Simulation summary

In8P3As5 [P3m1], neutral As vacancy (site 2 of 5), 48-atom cell / DFT-HSE06 (remark: doubtful) / net spin moment of the cell 1 μB
wolframite-type MoMgO$_{4}$, Mo-site Fe, 1 in 4 / r²SCAN+rVV10 / net spin moment of the cell 2 μB / largest spin moment on one atom 1.885 μB
Cs2ScCl5 [P4/mmm], Zr substituting for Sc, 1 in 4 / TM / net spin moment of the cell 1 μB / largest spin moment on one atom 0.560 μB
stannite-type CdCu$_{2}$GeTe$_{4}$, Cu-site Ni, 1 in 8 / DFT-PBEsol (remark: doubtful) / net spin moment of the cell 0.237 μB / largest spin moment on one atom 0.120 μB
K2Pb2O3 [I213], Bi substituting for Pb, 1 in 8 / RS-DDH (remark: doubtful) / net spin moment of the cell 1 μB
alpha-Ga$_{2}$O$_{3}$ [R$\bar{3}$c, #167], Ga-site Re, 1 in 16 / DFT-r2SCAN / net spin moment of the cell 2.074 μB
ordered Mg$_{0.5}$Hg$_{0.5}$O [R$\bar{3}$m, #166], Hg-site Ag, 1 in 13 / optB88-vdW / net spin moment of the cell 0.988 μB / largest spin moment on one atom 0.205 μB
ordered Sc$_{0.5}$Al$_{0.5}$N [R3m, #160], neutral Sc-site vacancy (site 1 of 2), 32-atom cell / DFT-r2SCAN / net spin moment of the cell 3 μB / largest spin moment on one atom 0.666 μB
pyrochlore Sn$_{2}$Gd$_{2}$O$_{7}$, O-site P (next to 4 Gd), 1 in 28 / DFT-PBEsol / net spin moment of the cell 55 μB / largest spin moment on one atom 6.848 μB
Al$_{7}$As$_{2}$Sb$_{5}$ [P1, #1], neutral Sb-site vacancy (site 4 of 5), 42-atom cell / DFT-HSE06 (remark: doubtful) / net spin moment of the cell 0.500 μB / largest spin moment on one atom 0.033 μB
CuCaF$_{5}$ [P$\bar{1}$, #2], Ca-site La, 1 in 4 / HSE03 (remark: not the ground state) / net spin moment of the cell 7 μB / largest spin moment on one atom 1.246 μB
AlCr$_{3}$Mn$_{2}$Se$_{8}$ [R$\bar{3}$m, #166], neutral Mn-site vacancy, 28-atom cell / DFT (LDA) / net spin moment of the cell 31 μB / largest spin moment on one atom 4.484 μB